{"formula": "I4/mmm NbPd3(001) on I-42d CuInS2(101)", "xc": "r2SCAN+rVV10", "shortest distance across [Å]": 2.31, "interface dipole [eV]": -0.32}
{"formula": "P6/mmm NbAu2(11-20) on P21/m Zn3Mo2O9(001)", "xc": "r2SCAN+rVV10", "shortest distance across [Å]": 1.96, "interface dipole [eV]": 0.45}
{"formula": "P43212 Y2Ge2O7(001) on R-3m SrNiF6(10-10)", "xc": "r2SCAN+rVV10", "shortest distance across [Å]": 2.25}
{"formula": "La₂BiO₂(103) (I4/mmm)/KInTe₂(211) (I4/mcm)", "xc": "r2SCAN+rVV10", "shortest distance across [Å]": 2.14, "interface dipole [eV]": -0.29}
{"formula": "tungsten(111) (Im-3m)/iron borate (0001) (R-3c)", "xc": "r2SCAN+rVV10", "shortest distance across [Å]": 2.02, "interface dipole [eV]": -2.13}
{"formula": "CuAu₃(110) (Pm-3m)/aluminum fluoride (10-14) (R-3c)", "xc": "r2SCAN+rVV10", "shortest distance across [Å]": 1.95, "interface dipole [eV]": -1.55}
{"formula": "Pm-3m NdZn(110) on F-43m InP(110)", "xc": "r2SCAN+rVV10", "shortest distance across [Å]": 2.72, "interface dipole [eV]": -0.87}
{"formula": "BaAg₂(011) (Imma)/beryllium oxide (10-10) (P6₃mc)", "xc": "r2SCAN+rVV10", "shortest distance across [Å]": 2.61, "interface dipole [eV]": -0.60}
{"formula": "silicon(111) (Fd-3m)/RbTmO₂(10-14) (R-3m)", "xc": "r2SCAN+rVV10", "shortest distance across [Å]": 1.68}
{"formula": "hafnium nitride (100) (Fm-3m)/zinc selenide (110) (F-43m)", "xc": "r2SCAN+rVV10", "shortest distance across [Å]": 2.74, "interface dipole [eV]": -2.34}
{"formula": "diniobium carbide (100) (Pnma)/KSmS₂(10-11) (R-3m)", "xc": "r2SCAN+rVV10", "shortest distance across [Å]": 2.49, "interface dipole [eV]": 0.93}
{"formula": "cobalt(100) (Fm-3m)/cobalt aluminate (100) (Fd-3m)", "xc": "r2SCAN+rVV10", "shortest distance across [Å]": 1.95, "interface dipole [eV]": -1.36}